{"formula": "the reaction vtms* → Si(CH3)2(CHCH2)* + CH3* on Al/Cu-terminated θ-CuAl2(101)", "case": "vtms: vinyltrimethylsilane, SiC5H12", "xc": "rev-vdW-DF2", "remark": "this method missed its lab check", "activation energy (Ea) relative to the adsorbed reactant state [eV]": 1.44, "transition-state level on the energy profile, with the gas-phase reactant as zero [eV]": 0.55}
{"formula": "hydroxylated monoclinic HfO2(001), with 7.6 bridging OH per nm²", "case": "Al atom (in AlCl2; bonded to 2 Cl, and to 3 O of the surface) of reacted AlCl3 (split into AlCl2 (on Hf and O) and Cl (on Hf)), coverage 0.95 per nm²", "xc": "r2SCAN on r2SCAN+rVV10 geometries", "remark": "other products may be lower", "Bader effective charge of aluminum in the ground state [e]": 2.46, "Bader charge on Al in the core-hole state, including the charge of the hole [e]": 2.78, "number of electrons gained by the adsorbate on core-hole formation from Bader analysis, which overestimates the charge transfer": 0.32}
{"formula": "AlN", "sg": "P63mc", "case": "Al-site Sc at an a-type TED, Burgers vector 1/3⟨11-20⟩, line along [0001], glide plane (1-100), core structure: 4 ring, one defect per 10.0 Å of line", "xc": "DFT-r2SCAN", "nearest-neighbour distance of Sc in the bulk, charge state 0 [Å]": 2.04, "Löwdin atomic charge on Sc in the bulk (q = 0) [e]": 1.18, "relaxation volume in the bulk, charge state 0 [Å3]": 7.1}
{"formula": "gas-phase protolysis Ru(EtCp)(dmpd) + HI → Ru(dmpd)I + EtCpH", "case": "EtCpH: 1-ethylcyclopentadiene, dmpd: 2,4-dimethylpentadienyl", "xc": "ωB97M-V//ωB97X-D3(BJ)", "remark": "this method missed its lab check on activation energies; a structure keeps a stray imaginary mode; a lower saddle may exist", "298 K activation enthalpy for the singlet channel measured from the separated-reactant asymptote [kJ mol⁻¹]": 163.0}
{"formula": "GaAs", "case": "gold substituting for gallium (AuGa), total spin moment of 2 μB in the 0 charge state and 1 μB in the -1 charge state", "xc": "HISS + one-dimensional multiphonon theory with HSE06 coupling", "remark": "the spin is unsure; from an extrapolated curve; other routes probably dominate; such values missed their lab check badly, and real capture can be far faster", "direct multiphonon hole capture cross-section at room temperature, charge state -1 [cm²]": 1.1e-16}
{"formula": "non-crystalline SiC hydrogenated to 42 at.% H (cell formula Si40C44H60)", "case": "reaction Si-C + HBr → Si-Br + H-C of one molecule with one Si-C bond, at one 1.88 Å bond picked as typical, with the attacked Si bonded to 3 C and 1 Si, and the leaving C to 2 H and 2 Si at angles of 101°, 113° and 116° to the bond", "xc": "r2SCAN+rVV10", "remark": "the glass is a bond-switching model", "calculated zone-centre energy gap of the cell prior to the molecule's arrival [eV]": 3.16, "calculated cell bandgap at the Γ point with the molecule adjacent, prior to reaction [eV]": 3.05, "calculated product-state energy gap of the cell at the Gamma point [eV]": 3.12}
{"formula": "amorphous GeSe2", "case": "one HCl molecule, at one cell's bottleneck, centred 2.49 Å from the nearest atom of the undisturbed glass, closest contact H to Se 2.13 Å", "xc": "transition-state theory on r2SCAN+rVV10", "remark": "not checked against measurements; a learned potential made the glass; may hold only below about 10^4 Pa; one of the path's saddles is unconfirmed, so the barrier may be too low; uncertain by an order of magnitude or more; a real film may be far more permeable", "base-10 logarithm of the gas permeability of that cell in mol/(m·s·Pa) at 25 °C in the dilute limit": -24.6}
{"formula": "GaP", "case": "oxygen–silicon defect pair (OP–SiGa), charge 0, Cs symmetry, local vibrational mode: the 3rd highest of 6", "xc": "DFT-r2SCAN", "Δω_harm (¹⁶O → ¹⁸O at the defect O) [cm^-1]": -1.7, "Δω_harm (²⁸Si→³⁰Si at defect Si) [cm^-1]": -5.8}
{"formula": "sphalerite (ZnS)", "case": "vacancy–hydrogen defect pair (V(Zn)–H(i)), charge -1, atom: Zn with 4 S at 2.27 to 2.38 Å, 3.7 Å from the defect", "xc": "HSE06 ΔSCF on r2SCAN geometries", "remark": "such values missed their lab check, which had only other elements", "Zn 2p core-level binding energy shift from the defect-free crystal [eV]": -0.59}
{"formula": "clean Ge(001)-(2×1) surface", "case": "reaction SnCl2(g) → SnCl2* (addition to dangling bonds; the Sn atom bridges the two sites) at the two atoms of one dimer (bare Ge and bare Ge), 2.56 nm² surface cell", "xc": "RPBE//r2SCAN+rVV10", "remark": "not checked against measurements; one of the step's bonds has already formed", "E_ads before reaction (negative = bound) [eV]": 0.02}
{"formula": "O monovacancy close to the am-SiO2/beta-Ga2O3(-201) heterointerface", "case": "site 2.9 Å inside β-Ga2O3, measured from interface 1, coordinated by 4 Ga", "xc": "HISS", "remark": "one site in one model; shallow levels aren't counted", "most stable charge state q with Fermi level at the valence-band maximum of β-Ga2O3 [e]": 2, "most stable charge state q with Fermi level at the conduction-band minimum of β-Ga2O3 [e]": -2}
{"formula": "a-In–Ga–Zn–O with cation ratio In:Ga:Zn = 1:3:2", "case": "O atom (bonded to 1 In, 1 Ga and 2 Zn; 2.54 Å from the defect) at an O vacancy with one H 3.9 Å away (charge -1; as H on metal; the missing O was bonded to 1 Ga and 3 Zn; the metals nearest to the vacant site are Ga at 1.6 Å, Zn at 1.6 Å, Ga at 2.0 Å, Ga at 3.2 Å and Ga at 3.3 Å)", "xc": "DFT-r2SCAN", "remark": "such values missed their lab check; a learned potential made the glass; it may ionize in a larger cell; metals trap two of the electrons, and in HSE06 such forms are almost never as stable as charge +1; the sign means little, as η is near 1", "¹⁷O C_Q [MHz]": -3.29, "asymmetry parameter η of the electric field gradient tensor": 0.99}
{"formula": "InP", "case": "magnesium–vacancy defect pair (MgIn–VP), charge +1, spin 1/2, about C3v symmetry, nucleus: In with 4 P at 2.55 to 2.59 Å, 4.02 Å from the atom with the most spin, mean of 6 alike", "xc": "DD-PBE0 on HSE06 geometries", "remark": "this charge is never the stable one; the isotropic part lacks core polarization", "¹¹⁵In isotropic hyperfine constant [MHz]": 43.3, "axial hyperfine parameter b for indium-115 (with A∥ = a + 2b) [MHz]": 2.52}
{"formula": "a-In–Ga–Zn–O with cation ratio In:Ga:Zn = 3:2:1", "case": "In atom (bonded to 6 O; 3.81 Å from the defect) at an O vacancy holding two H (charge 0; as two H on metals; the missing O was bonded to 2 In, 1 Ga and 1 Zn; nearest metals Zn at 1.7 Å, Ga at 2.0 Å, In at 2.8 Å, In at 2.8 Å and In at 3.2 Å)", "xc": "DFT-r2SCAN", "remark": "not checked against measurements; a learned potential made the glass; includes a lasting rearrangement of the glass; with the core hole its sign may differ", "In 1s binding energy shift in the initial-state approximation, relative to the In mean in the pristine film [eV]": -0.18, "In 1s BE shift (initial state only, same atom, defective minus pristine) [eV]": -0.14}
{"formula": "(001)-oriented polar orthorhombic Hf0.5Zr0.5O2 (space group Pca2_1) between short-circuited tantalum-terminated TaN(111) electrodes", "case": "8 cation planes thick, ordered alloy, rock-salt TaN strained to fit the film, abrupt single-domain model, polarization counted from cubic fluorite, with 1/2 O removed for each outermost cation at its top interface", "xc": "r2SCAN+rVV10", "remark": "not checked against measurements; an electrode reconstructed; such voltages were far off in lab checks, mostly with the wrong sign", "built-in potential at zero displacement field (top minus bottom electron barrier) [V]": -0.47}
{"formula": "reaction Si2H6* → 2 SiH3* on Rh(111) precovered with 1.3 hfac per nm²", "case": "1.57 nm² cell, hfac: hexafluoroacetylacetonate", "xc": "harmonic transition-state theory on r2SCAN+rVV10//rev-vdW-DF2", "remark": "the same calculation in rev-vdW-DF2 missed its lab check on clean surfaces' barriers; it may split as it lands; the path may rise further; only an estimate, as no saddle converged; the slab's lower magnetic state isn't used; further bonds break past the saddle", "log10 of the rate constant of the forward reaction in s⁻¹ at 200 °C": 10.6, "log10 of the rate constant of the forward reaction in s⁻¹ at 300 °C": 10.7, "log10 of the rate constant of the forward reaction in s⁻¹ at 400 °C": 10.8}
{"formula": "α-Al2O3", "case": "carbon–gallium defect pair (CO–GaAl), charge +3, C1 symmetry, atom: the defect's C, with 2 O, 1 Ga and 2 Al as neighbours", "xc": "DFT-r2SCAN", "Einstein wavenumber ν̃_E in the stiffest direction with the remaining atoms held fixed [cm^-1]": 901, "Einstein wavenumber along the intermediate principal axis (all other atoms fixed) [cm^-1]": 778, "single-atom vibrational frequency in the softest direction with all other atoms frozen [cm^-1]": 581}
{"formula": "amorphous phase of InGaZnO4 (3 K/ps quench)", "case": "Zn atom (bonded to 5 O; 2.54 Å from the defect) at interstitial H (charge +1; as a hydroxyl; nearest metals Ga at 2.2 Å, Zn at 2.4 Å, Zn at 2.4 Å, Zn at 2.5 Å and In at 2.7 Å)", "xc": "DFT-r2SCAN", "remark": "not checked against measurements; a learned potential made the glass; without the cell's charged background, about 0.2 eV higher per unit of positive charge; with the core hole its sign may differ", "Zn 1s binding energy shift in the initial-state approximation, relative to the Zn mean in the pristine film [eV]": -0.18, "Zn 1s BE shift (initial state only, same atom, defective minus pristine) [eV]": 0.26}
{"formula": "amorphous In-Zn oxide (In:Zn = 1:5)", "case": "O atom (bonded to 1 In and 3 Zn; 3.60 Å from the defect) at interstitial H (charge +1; as a hydroxyl; nearest metals Zn at 2.2 Å, Zn at 2.4 Å, Zn at 2.4 Å, Zn at 2.7 Å and In at 2.7 Å)", "xc": "HSE06 on r2SCAN geometries", "remark": "such values missed their lab check; a learned potential made the glass; includes a lasting rearrangement of the glass; the sign means little, as η is near 1", "¹⁷O C_Q [MHz]": 2.47}
{"formula": "RhSi", "sg": "Pnma", "case": "bromine interstitial (Br(i)), a further low-energy defect structure, host Si dislodged to an off-lattice position by Br taking its site, 6 Rh and 3 Si around the Br atom, which lies 0.09 Å from the closest ideal Si site", "xc": "RPBE on rescaled r2SCAN geometries", "remark": "not checked against measurements; the lowest interstitial has a host atom off its site, which may take a high barrier to reach; the small cell strains the interstitial, raising its energy", "energy relative to the most stable r2SCAN site (Br with 6 Rh and 4 Si neighbors, host Si displaced off the lattice sites) excluding zero-point energy [eV]": 0.05}
{"formula": "a-In–Ga–Zn–O with cation ratio In:Ga:Zn = 4:2:3", "case": "In atom (bonded to 6 O; 3.96 Å from the defect) at an O vacancy with one H 3.5 Å away (charge -1; as H on metal; the missing O was bonded to 3 In and 1 Zn; the metals nearest to the vacant site are In at 1.9 Å, In at 2.2 Å, In at 2.2 Å, In at 2.4 Å and Zn at 2.9 Å)", "xc": "LAK on r2SCAN geometries", "remark": "such values missed their lab check, which had only other elements; a learned potential made the glass; it may ionize in a larger cell; metals trap two of the electrons, and in HSE06 such forms are almost never as stable as charge +1", "¹¹⁵In C_Q [MHz]": 220}
{"formula": "Al3Ni2", "sg": "P-3m1", "case": "lanthanum diffusion by exchange with a vacancy, on the Al sublattice, in a pair with one Al vacancy", "xc": "PBEsol on r2SCAN geometries", "remark": "not checked against measurements; the host rearranges differently round the pair and the lone vacancy", "impurity–vacancy binding energy (positive if attractive) [eV]": 3.02}
{"formula": "amorphous oxide of In and Ga in the atomic ratio 2:1", "case": "O atom (neighbours In at 2.06 Å (which has 6 O), In at 2.06 Å (7 O), In at 2.08 Å (6 O)), sample 7, generated by quenching, no defect introduced", "xc": "DFT-r2SCAN", "remark": "not checked against measurements; a learned potential made the glass", "O 1s binding energy shift in the initial-state approximation, relative to the O mean in the pristine film [eV]": -0.58}
{"formula": "(110) surface of ZnF2", "case": "reaction Zn(tfac)2* → Zn vacancy + Zn(tfac)2(g) (tfac = trifluoroacetylacetonate) at a top Zn atom (originally bonded to 5 F), 1.65 nm² surface cell", "xc": "RPBE//r2SCAN+rVV10", "remark": "not checked against measurements; a state may be metastable", "etch product desorption energy [eV]": -1.30}